DFT results

We ran rev-vdW-DF2 on 2H-MoTe2 in P63/mmc (+1% uniaxial strain along [11-20]) and found that its energy relative to the unstrained cell is 0.830 meV/atom and its uniaxial stress, positive in tension is 1.099 GPa.

We ran WC on trigonal Mg2EuSb2 in P-3m1 and found that its largest spin moment on one atom is 6.821 μB.

When MoW<sub>2</sub>TaS<sub>8</sub> in Pmm2, #25 is calculated with PET-OMat-S (machine-learned potential) (remark: doubtful: it includes the strain energy of another functional's geometry), the formation energy is -0.88 eV per atom.

When ordered W<sub>0.5</sub>Mo<sub>0.5</sub>SSe in Pm, #6 is calculated with MACE-MPA-0+D3(BJ) (machine-learned potential), the formation energy is -0.81 eV per atom.

When L12 Au<sub>3</sub>Pd in Pm-3m, #221 (-3% uniaxial strain parallel to [001]) is calculated with PBEsol, the volume is 16.3 Å³ per atom.

We ran LDA+U on MnSeO<sub>4</sub> (manganese selenate) in Cmcm, #63 (spin-polarized, FM) and found that its largest spin moment on one atom is 4.601 μB. In experiments on MnSeO4 (α, NiSO4 type, Cmcm), the ordered moment is 4.76 μB (for Mn, 5 K, neutron diffraction).

When MoW<sub>2</sub>NbS<sub>8</sub> in P3m1, #156 (-1.5% (0001) biaxial strain) is calculated with GFN1-xTB (tight binding) (remark: doubtful: it relaxed to a cell whose proportions differ from the given one's by over 8%), the density of states within about 0.4 eV of the Fermi level is 0.263 states/eV per atom, the energy relative to the unstrained cell is 4.794 meV/atom and the mean in-plane stress, positive in tension is -3.187 GPa.

When θ-aluminum oxide in C2/m, #12 (-1.5% (001) biaxial strain) is calculated with r2SCAN, the hole mass (harmonic mean over directions) is 4.028 m_e, the energy relative to the unstrained cell is 5.826 meV/atom and the mean in-plane stress, positive in tension is -6.535 GPa.

We ran MACE-MPA-0+D3(BJ) (machine-learned potential) on NaCoO2 in Pmmn and found that its volume is 10.3 Å³ per atom.

We ran r2SCAN on BiNaTeSe in P3m1, #156 (P3m1 configuration, 17% heteroatomic pairs) (remark: doubtful: it includes the strain energy of another functional's geometry) and found that its formation energy is -0.57 eV per atom.

When HfFe<sub>2</sub>SrO<sub>6</sub> in R3, #146 is calculated with PBE, the hole mass (harmonic mean over directions) is 3.082 m_e and the largest spin moment on one atom is 3.730 μB.

We ran PET-OMAD-S (machine-learned potential) on MoHfN in Pmn2<sub>1</sub>, #31 (remark: without LO-TO splitting) and found that its highest zone-center phonon frequency is 586 cm⁻¹.

When BN (boron nitride) in P-6m2, #187 is calculated with GFN1-xTB (tight binding), the lowest optical phonon at the zone centre (negative if imaginary) is 10.76 cm⁻¹.

When SnGe<sub>2</sub>Se<sub>2</sub>Te in Immm, #71 is calculated with MACE-MPA-0 (machine-learned potential), the volume is 25.9 Å³ per atom.

When ordered Hf<sub>0.25</sub>Zr<sub>0.75</sub>O<sub>2</sub> in I-42m, #121 is calculated with PBE, the calculated band gap is 4.13 eV.

We ran PBE on ordered W<sub>0.125</sub>Mo<sub>0.875</sub>N in P-6m2, #187 (remark: doubtful: the average over energy may be far from the value at the Fermi level itself, and can even change the other way) and found that its density of states within about 0.4 eV of the Fermi level is 0.394 states/eV per atom.